Calculations on SnGe2Si [I212121] with PET-OMat-S (machine-learned potential) yield an enthalpy of formation of 0.07 eV per atom.
Calculations on Ta2O5 [Pmmn] with revTPSS (remark: doubtful: it includes the strain energy of another functional's geometry) yield an enthalpy of formation of -2.74 eV per atom. Experimentally, Ta2O5 (β) has a formation enthalpy of -489 kcal/mol (powder, 298.15 K, combustion bomb calorimetry).
Calculations on ThSbTe [P4/nmm] with PET-OMat-S (machine-learned potential) yield an enthalpy of formation of -1.05 eV per atom.
Calculations on an ultrathin sheet of VNbSnS6 [Cm] (thickness 1 layer) with PBE+D3(BJ) yield an enthalpy of formation of -0.73 eV per atom.
Calculations on ramsdellite MnO2 [Pnma] with PBEsol (remark: not the ground state) yield an enthalpy of formation of -1.74 eV per atom. As measured, MnO2 (Pnma) has a formation enthalpy of -1.797 eV/atom (orthorhombic, 298 K).
With PET-MAD-S 1.6 (machine-learned potential), we obtain for Hg2SSe [P63mc] an enthalpy of formation of -0.23 eV per atom.
With LDA, we obtain for PbSnSeTe [P4/nmm] an enthalpy of formation of -0.44 eV per atom.
With MACE-MPA-0+D3(BJ) (machine-learned potential), we obtain for an ultrathin sheet of antimony telluride (Sb2Te3) [R-3m] (thickness 1 layer) an enthalpy of formation of -0.04 eV per atom.
Calculations on Mo3Ta2ZrC6 [P2/m] with MACE-MPA-0 (machine-learned potential) yield an enthalpy of formation of -0.30 eV per atom.
Calculations on RuCoAl2 [P4/mmm] with RPBE (remark: doubtful: it includes the strain energy of another functional's geometry) yield an enthalpy of formation of -0.56 eV per atom.
With PBE, we obtain for Nb2Ca5SrO8 [I4/mmm] (remark: doubtful: it includes the strain energy of another functional's geometry) an enthalpy of formation of -2.34 eV per atom.
Calculations on NiAs-type MgTe [P63/mmc] with r²SCAN yield an enthalpy of formation of -1.00 eV per atom. Experimentally, MgTe (phase not stated) has a formation enthalpy of -209.3 kJ/mol (298.15 K).